Calculated properties

r²SCAN run on N₃TaW₂ (P3m1, No. 156), neutral vacant W site (VW) (site 3 of 4), cell size N_atoms = 48 finished: mean outward displacement of first-shell atoms from the defect site = -0.034 Å, greatest distance moved by any host atom = 0.213 Å
r²SCAN run on Ir₆NbTi₅ (Immm, No. 71), neutral vacant Ir site (VIr) (next to 5 Ir, 2 Nb and 6 Ti), cell size N_atoms = 24 finished: mean outward displacement of first-shell atoms from the defect site = -0.036 Å, greatest distance moved by any host atom = 0.171 Å
HSE06 run on ordered AlP₀.₈As₀.₂ (Cm, No. 8), neutral P antisite on the As site (PAs), cell size N_atoms = 50 finished: mean outward displacement of first-shell atoms from the defect site = -0.061 Å, greatest distance moved by any host atom = 0.062 Å
r²SCAN run on LaMg₉Rh₃ (P1̄, No. 2), neutral vacant Rh site (VRh) (next to 10 Mg), cell size N_atoms = 26 finished: mean outward displacement of first-shell atoms from the defect site = 0.087 Å, greatest distance moved by any host atom = 0.189 Å
HSE06 run on Bi₄O₁₁V₂ (P1̄, No. 2), neutral vanadium antisite on the Bi site (site 2 of 2), cell size N_atoms = 34 finished: mean outward displacement of first-shell atoms from the defect site = -0.233 Å, greatest distance moved by any host atom = 1.070 Å
r²SCAN run on CaTi4O8 (R-3m), neutral Ti vacancy (site 1 of 2), 26-atom cell finished: mean outward displacement of first-shell atoms from the defect site = 0.106 Å, greatest distance moved by any host atom = 0.365 Å
r²SCAN run on In₂N₄ScY (C2/m, No. 12), neutral Sc antisite on the In site (ScIn) (site 2 of 2), cell size N_atoms = 32 finished: mean outward displacement of first-shell atoms from the defect site = -0.034 Å, greatest distance moved by any host atom = 0.055 Å
r²SCAN run on MgPb3Sn2Se6 (P3m1), neutral Se vacancy (site 5 of 6), 36-atom cell finished: mean outward displacement of first-shell atoms from the defect site = -0.121 Å, greatest distance moved by any host atom = 0.246 Å
r²SCAN run on AlAsIn₂Sb₂ (Pm, No. 6), neutral Al antisite on the As site (AlAs) (next to 2 Al and 2 In), cell size N_atoms = 24 finished: mean outward displacement of first-shell atoms from the defect site = 0.007 Å, greatest distance moved by any host atom = 0.147 Å
r²SCAN run on YAgAl (P-6m2), neutral Y-on-Ag antisite, 36-atom cell (remark: doubtful: the result may have an error that comes from the set-up or the analysis) finished: mean outward displacement of first-shell atoms from the defect site = -0.040 Å
r²SCAN run on GeHfN₄Si (Cm, No. 8), neutral Ge antisite on the Si site (GeSi) (3-fold site), cell size N_atoms = 28 finished: mean outward displacement of first-shell atoms from the defect site = 0.100 Å, greatest distance moved by any host atom = 0.147 Å
r²SCAN run on zinc-blende InSb (F-43m), neutral In vacancy, 32-atom cell finished: mean outward displacement of first-shell atoms from the defect site = -0.393 Å, greatest distance moved by any host atom = 0.393 Å
r²SCAN run on strontium monofluorophosphate (P2₁/c, No. 14), neutral vacant O site (VO) (site 2 of 3), cell size N_atoms = 24 finished: mean outward displacement of first-shell atoms from the defect site = -0.200 Å, greatest distance moved by any host atom = 0.210 Å
r²SCAN run on CuNb₆Ni (I4/mmm, No. 139), neutral vacant Ni site (VNi), cell size N_atoms = 32 finished: mean outward displacement of first-shell atoms from the defect site = -0.018 Å, greatest distance moved by any host atom = 0.036 Å
PBEsol run on CaLa₂O₄ (Fd3̄m, No. 227), neutral vacant O site (VO), cell size N_atoms = 28 finished: mean outward displacement of first-shell atoms from the defect site = 0.108 Å, greatest distance moved by any host atom = 0.236 Å
r²SCAN run on ordered Zr₃In₀.₅Al₀.₅ (Pm3̄, No. 200), neutral vacant Al site (VAl), cell size N_atoms = 32 finished: mean outward displacement of first-shell atoms from the defect site = 0.028 Å, greatest distance moved by any host atom = 0.032 Å